DFT results

crystal	symmetry	case	method	average nearest-neighbor outward relaxation at the defect site [Å]	greatest distance moved by any host atom [Å]
Hf5ZrC3N3	Amm2	neutral C vacancy (next to 6 Hf), 24-atom cell	r²SCAN	0.068	0.085
tetragonal CaFe₂Si₂	I4/mmm	V_Si[0] center, 25-atom cell	r²SCAN	-0.024	0.320
monoclinic Ga₆AlAs₄Sb₃	Cm	V_Ga[0] center (site 6 of 6), 42-atom cell	PBEsol	-0.296	0.711
monoclinic In₂GaP₂As	Pm	V_In[0] center (site 1 of 4), 24-atom cell	r²SCAN	-0.107	0.265
orthorhombic Pt₂PdGe	Fmmm	Ge_Pd[0] center, 32-atom cell	r²SCAN	0.009	0.192
monoclinic K₄AuCuAs₂	C2/m	V_K[0] center, 32-atom cell	r²SCAN	-0.077	0.694
cubic ScNi₄Cu	F4̄3m	Cu_Sc[0] center, 24-atom cell	r²SCAN	-0.037	0.076
tetragonal RhPdCu₆	P4/mmm	Rh_Pd[0] center, 32-atom cell	r²SCAN	-0.011	0.012